Calculated properties

Calculations on Pt2Ge (space group P-62m) (on the lattice of Ni2Ge) with HSE06 yield a calculated band gap of 0.00 eV.

Calculations on NbTi5C6 (niobium titanium carbide) (space group P-3m1, trigonal) with HSEsol yield a calculated band gap of 0.00 eV.

Calculations on Pb4SSeTe2 (space group R-3m) with v2-sregTM yield a calculated band gap of 0.75 eV.

Calculations on BeCd3Se4 (space group P-43m) with evGW0@r2SCAN yield a calculated band gap of 2.21 eV.